First-principles data

crystal	case	functional	site spin magnetisation (Voronoi-cell integration) [electrons]
baddeleyite-type HfO2	point defect Os_Hf, charge 0, spin 1, about C1 symmetry, nucleus: Hf with 7 O at 2.04 to 2.29 Å, 3.35 Å from the atom with the most spin, mean of 2 alike	PBEsol on HSE06 geometries	0.003